{"compound": "clean Pt(111)", "system": "surface Pt atom (bonded to H and 9 Pt; 0.1 Å above the adsorbate-free surface's top heavy atom; one of 3 alike) beside the adsorbed product of the step NH3 → NH2* + H* (NH3 dissociates at a bond to H), θ = 0.94 nm⁻²", "method": "RPBE ΔSCF on r²SCAN+rVV10 geometries", "remark": "the program warned about the relaxation's electronic state; the product may have lower forms", "binding energy of the Pt 4f7/2 photoemission line (zero at the Fermi level, calibrated using one measured line) [eV]": 70.85, "Pt 4f7/2 BE shift from the substrate signal [eV]": -0.22}